Calculated properties

formula	space group	system	method	result
C2H6Zn	P21/c, #14	pressure: 8 GPa	LDA	softest optical mode frequency at q = 0 (negative if unstable) 72.27 cm^-1
ZrPo	P63/mmc	+1.5% uniaxial strain along [1-100], other dimensions held	r2SCAN	softest optical mode frequency at q = 0 (negative if unstable) 90.62 cm^-1
LaGaB2O6	R-3	-	PBEsol	softest optical mode frequency at q = 0 (negative if unstable) 97.69 cm^-1; relative permittivity ε_r (electronic contribution, averaged over directions) 3.661; polarization-averaged long-wavelength refractive index 1.913; double refraction (n_e − n_o) -0.095
Y3ScGeBiSe2	Pm, #6	-	HSE06	softest optical mode frequency at q = 0 (negative if unstable) 73.91 cm^-1